{"formula": "substitutional Al on an In site near the amorphous HfO2/amorphous In3GaZn2O8 interface", "case": "3.3 Å into the amorphous In3GaZn2O8 from interface 1", "xc": "TASK", "remark": "one site in one model; one charge is only metastable; the glass itself may hold the carrier; includes a wider rearrangement of the stack; the same calculation in HSE06 missed its lab check", "(+2/+1) charge transition level above the VBM of amorphous In3GaZn2O8 [eV]": -0.02, "(+2/0) charge transition level above the VBM of amorphous In3GaZn2O8 [eV]": -0.43}